Simulation summary

Task: estimate the GGA-PBEsol result for N at the [0001] Σ13 (31-40) symmetric tilt grain boundary in hcp Ru (solute concentration at the boundary of 1 atom/0.83 nm²) (remark: the same calculation in r2SCAN missed its lab check).
Answer: impurity segregation energy at the preferred site with respect to an interstitial position in bulk Ru (negative = exothermic) -1.57 eV